MACE-MPA-0 (machine-learned potential) predicts that MnCuZn6 [Fm-3m] (remark: not the ground state) has a Voigt–Reuss–Hill shear modulus of 36.25 GPa, a modulus of elasticity (Hill average) of 95.79 GPa, an elastic stiffness constant C11 of 117.3 GPa, an elastic stiffness constant C12 of 75.15 GPa, an elastic stiffness constant C44 of 52.14 GPa and a Poisson's ratio from the Hill-averaged bulk and shear moduli of 0.321.

SG4 gives Ta₃Zr₂CN₄ [P3m1] a calculated Eg of 0.00 eV.

DFT (r2SCAN) predicts that Ni₂Pd₄Au₃In₃ [P3m1] has a ΔEf of -0.25 eV/atom.

DFT (PBEsol) predicts that SrNiPdGe [P-6m2] has a density of states N(E) averaged over approximately EF ± 0.2 eV of 0.564 states/eV per atom.

DFT (r2SCAN) predicts that Fe5PtPdNi [Amm2] (+1% biaxial strain in the (001) plane, other dimensions held) has a density of states N(E) averaged over approximately EF ± 0.2 eV of 0.676 states/eV per atom, a degree of spin polarisation around EF of -60.90 % and a maximum site-projected spin moment of 3.023 μ_B.

DFT (r2SCAN) predicts that WCrO₆ [P4/nmm] has a density of states N(E) averaged over approximately EF ± 0.4 eV of 0.112 states/eV per atom.

BEEF-vdW predicts that Ta₃Co₄Ge₄ [Immm] has a density of states N(E) averaged over approximately EF ± 0.4 eV of 0.636 states/eV per atom.

PBEsol+D3 predicts that magnesium hexafluorostannate (MgSnF₆) [R3̄] (remark: doubtful: it relaxed to a cell whose proportions differ from the given one's by over 8%) has an elastic stiffness constant C33 of 100.4 GPa, an elastic stiffness constant C44 of 55.40 GPa, a Poisson's ratio from the Hill-averaged bulk and shear moduli of 0.212, a longitudinal wave velocity of the polycrystalline aggregate of 4.718 km s⁻¹, a S-wave velocity of the polycrystalline material of 2.853 km s⁻¹ and an elastic-constant Debye temperature TD of 402.7 K.

DFT-LDA predicts that C₆H₁₁NSe₅ [P1] has a conduction-band effective mass of 2.25 m₀.

DFT (r2SCAN) predicts that dihafnium sulfide (Hf₂S) [P6₃/mmc] (-0.8% uniaxial strain along [1-100]) has a strain energy Es of 0.667 meV/atom and a σ_uniaxial (tensile > 0) of -1.331 GPa.

DFT-LDA gives Ni₅MgAs [P4/mmm] (remark: doubtful: it includes the strain energy of another functional's geometry) a ΔEf of -0.17 eV/atom.

PET-OMat-S (machine-learned potential) predicts that Rh₄Pd₅ [I4/mmm] (remark: without LO-TO splitting) has a highest-frequency Γ mode without LO–TO splitting of 201 cm-1.

WC gives LaCuInGa₂ [Imm2] a calculated Eg of 0.00 eV.

DFT (r2SCAN) gives TiAl₇ [Fm3̄m] a density of states N(E) averaged over approximately EF ± 0.2 eV of 0.605 states/eV per atom.

MACE-MPA-0 (machine-learned potential) gives Zr₂Au₂C [R3̄m] an elastic stiffness constant C44 of 51.27 GPa, a Poisson's ratio from the Hill-averaged bulk and shear moduli of 0.329, a longitudinal wave velocity of the polycrystalline aggregate of 4.140 km s⁻¹, a S-wave velocity of the polycrystalline material of 2.092 km s⁻¹ and an elastic-constant Debye temperature TD of 267.9 K.

LAK gives SrNbPS₂ [P4/mmm] a density of states N(E) averaged over approximately EF ± 0.2 eV of 0.328 states/eV per atom.

DFT (r2SCAN) gives Pb₃Hg₃S₂Te₄ [P3m1] a calculated density of 6.700 g cm⁻³, an average nearest-neighbour interatomic distance of 2.850 Å, a unit-cell parameter a of 4.513 Å, a lattice constant c of 25.26 Å and a mean bond length between the Pb site and its 4 nearest neighbours of 3.062 Å.

TM gives GeZrO₃ [Pm3̄m] a volume of 13.9 Å3/atom.

r2SCAN+D4 gives O [I4/mmm] a density of states N(E) averaged over approximately EF ± 0.2 eV of 0.380 states/eV per atom and a mean Fermi speed of 5.714 10⁵ m/s.

DFT (r2SCAN) gives NiAs-type scandium monotelluride a volume of 25.7 Å3/atom.

optB88-vdW gives Sc2InS [R3m] a ΔEf of -1.30 eV/atom.

r2SCAN+SOC predicts that Mo₄AlSn [I422] has a ΔEf of 0.30 eV/atom.

hybrid DFT (HSE06) gives NiGaF₆ [R3̄] (spins alternating (10-11) planes) (remark: doubtful: the cells may be in different spin or electronic states, so their differences needn't come from the stated change) a calculated Eg of 2.88 eV.

DFT (PBEsol) predicts that bismuth diselenide (BiSe₂) [Ibam] has a volume of 27.5 Å3/atom.

DFT (r2SCAN) gives FeIn₄ [Im3̄m] (spins parallel) a volume of 23.6 Å3/atom.

vdW-DF predicts that Ti₅Pb₃ [P6₃/mcm] (+1.2% uniaxial strain along [0001]) has a density of states N(E) averaged over approximately EF ± 0.4 eV of 1.081 states/eV per atom.

HSEsol predicts that Zr3ZnP [Cmcm] (remark: doubtful: it relaxed to a cell whose proportions differ from the given one's by over 8%) has a density of states N(E) averaged over approximately EF ± 0.2 eV of 0.552 states/eV per atom.

hybrid DFT (HSE06) predicts that NaCuCdS₂ [P3m1] (at 6 GPa) has a calculated direct gap Eg,dir of 1.532 eV.

DFT (PBEsol) predicts that PtC₂O₄ [P2₁/c] has a ΔEf of -0.84 eV/atom.

DFT (PBEsol) gives Ba2Sc2O5 [P4/mmm] (at 9 GPa) a volume of 14.4 Å3/atom.

hybrid DFT (HSE06) gives Mn2Hg5Ga [Pbam] (remark: not the ground state; doubtful: the cells may differ in a second way, such as a distortion that only some of them made, so their differences needn't come from the stated change) a density of states N(E) averaged over approximately EF ± 0.4 eV of 0.358 states/eV per atom and a maximum site-projected spin moment of 4.507 μ_B.

DFT (PBEsol) gives SrAuZnAs₂ [I4̄m2] a density of states N(E) averaged over approximately EF ± 0.2 eV of 0.322 states/eV per atom.